compound	space group	method	remark	density of states within about 0.4 eV of the Fermi energy [states/eV per atom]	spin polarization P close to the Fermi level [%]	maximum local spin moment [Bohr magnetons]
calcium manganese oxide (CaMn7O12)	Im-3	DFT (LDA)	not the ground state	0.452	-15.84	3.731